β-Si3N4 (space group #176), Mn substituting for Si, charge 0, spin 3/2, about Cs symmetry, nucleus: Si with 4 N at 1.69 to 1.74 Å, 2.97 Å from the atom with the most spin, mean of 2 alike; DD-PBE0 on HSE06 geometries; atomic spin population (Voronoi partitioning): 0.017 electrons
MoSi2 (space group I4/mmm), cleavage on the (101) plane, C11b structure, cut between atomic planes 0.98 Å apart, with Si outermost on both sides; PBEsol on rescaled r2SCAN geometries (remark: not checked against measurements); relaxed work of separation W_sep in the 1×1 surface cell (both surfaces combined): 5.01 J/m²; rigid decohesion energy (sum over both surfaces, no relaxation): 5.31 J/m²; maximum traction under rigid separation (estimated at the r2SCAN peak-traction opening): 39.3 GPa
H at an interstitial site in amorphous In-Ga-Zn oxide (In:Ga:Zn = 2:1:3 at. ratio), one H–Zn bond (1.61 Å) and one H–In bond (1.85 Å), first O neighbour of H at 2.39 Å, defect in the -1 charge state; DFT-r2SCAN (remark: a learned potential made the glass; this method's wavenumbers just missed their lab check); highest harmonic wavenumber of H: 1783 1/cm; Bader atomic charge of H: -0.41 e
a-InGaZnO4 at a low density of 5.53 g/cm³, Zn atom (neighbours O at 1.86, 1.90, 2.17 and 2.21 Å; nearest metal Zn at 2.75 Å; 2.64 Å from the defect) at an O vacancy holding one H (charge 0; as H on metal; the missing O was bonded to 1 In, 2 Ga and 1 Zn; nearest metals Ga at 1.8 Å, In at 2.5 Å, Ga at 2.6 Å, Zn at 2.6 Å and Zn at 3.3 Å); HSE06 on r2SCAN geometries (remark: a learned potential made the glass; it may ionize in a larger cell; this form is never the stable one in HSE06); s-orbital spin population in the atom's PAW sphere: 0.004 electrons; on-site p spin magnetisation within the PAW radius: 0.017 electrons; d contribution to the atomic spin moment inside the PAW sphere: 0.026 electrons
gas-phase reaction Cu(OtBu) → Cu(OH) + Me2C=CH2; r2SCAN-D4//PBE0-D3(BJ) (remark: not checked against measurements); ΔrH(298 K): 67.2 kJ/mol
the a fault with a vector of about [0.56 -0.63 0.5], which began as the Al-rich antiphase boundary on (2 1 0) with displacement vector 1/2[1 -1 1] in CsCl-type NiAl; DFT-r2SCAN (remark: it slid to another displacement vector as it relaxed); excess volume per area (against the perfect crystal with as many atoms): 0.33 Å; closest Al-Al approach: 2.75 Å; minimum Al-Ni distance: 2.44 Å; closest Ni-Ni approach: 2.60 Å
clean Si(001)-2×1, strained by +3.0% in its plane, with its top layer of Bi, reaction 2 Bi (top layer) → Bi2(g) + a dimer vacancy (desorption of a group V dimer) at the two atoms of one dimer (bare Bi and bare Bi), surface cell area 2.51 nm²; ωB97M-V//r2SCAN+rVV10 (remark: not checked against measurements; for the first to leave a perfect terrace; no saddle was found); activation barrier: 5.72 eV
hexagonal La2O3 (space group P-3m1), vacancy of O, charge -2, spin 1, on the O site with 4 La at a mean 2.39 Å, about C3v symmetry, nucleus: La with 6 O at 2.37 to 2.85 Å, 3.75 Å from the atom with the most spin, mean of 3 alike; r2SCAN on HSE06 geometries (remark: hardly checked against measurements for such a metal; the orbital term is left out, and may be large; the isotropic part lacks core polarization); A_iso(¹³⁹La): 54.9 MHz; b(¹³⁹La) (A∥ = a_iso + 2b): -6.21 MHz